{"formula": "Cu₃Ir₄Ni₃Pt₄", "sg": "P1, #1", "xc": "PET-OMat-S (machine-learned potential)", "bulk modulus K [GPa]": 223}
{"formula": "Ag₂BGaO₄", "sg": "I4̄, #82", "xc": "PBEsol", "bulk modulus K [GPa]": 154}
{"formula": "Rb2PdH2", "sg": "I4/mmm", "xc": "r2SCAN", "bulk modulus K [GPa]": 17}
{"formula": "HfIn₅Lu₂", "sg": "Cmmm, #65", "xc": "PET-OMAD-S (machine-learned potential)", "bulk modulus K [GPa]": 71}
{"formula": "CGe₃Sn₂", "sg": "P3m1, #156", "xc": "PBEsol", "bulk modulus K [GPa]": 71}
{"formula": "InGaAl4SbAs5", "sg": "Cm", "xc": "PET-OMAD-S (machine-learned potential)", "bulk modulus K [GPa]": 60}
{"formula": "tetragonal AgInS₂", "xc": "BEEF-vdW", "bulk modulus K [GPa]": 47, "experiment": "bulk modulus = 54.1 GPa (chalcopyrite)"}
{"formula": "Bi₂Ga", "sg": "I4/mmm, #139", "xc": "MACE-MPA-0 (machine-learned potential)", "bulk modulus K [GPa]": 50}
{"formula": "K2SiAs2", "sg": "Ibam", "xc": "r2SCAN", "bulk modulus K [GPa]": 24}
{"formula": "CdPSbSn", "sg": "Cc, #9", "xc": "LDA", "bulk modulus K [GPa]": 55}
{"formula": "AgLaO2", "sg": "R-3m", "xc": "r2SCAN", "bulk modulus K [GPa]": 99}
{"formula": "AsBiK₂Mg₂", "sg": "P4mm, #99", "xc": "HSE06", "bulk modulus K [GPa]": 25}
{"formula": "TiW5PtAl", "sg": "Pmm2", "xc": "PBEsol", "bulk modulus K [GPa]": 267}
{"formula": "Ge₂Pd₃Pt₃Si", "sg": "P6̄, #174", "xc": "PBEsol", "bulk modulus K [GPa]": 201}
{"formula": "Hf2TaMoGe2", "sg": "Pmc21", "xc": "MACE-MPA-0 (machine-learned potential)", "bulk modulus K [GPa]": 179}
{"formula": "Sc2IrNi3", "sg": "R-3m", "xc": "PET-OMat-S (machine-learned potential)", "bulk modulus K [GPa]": 156}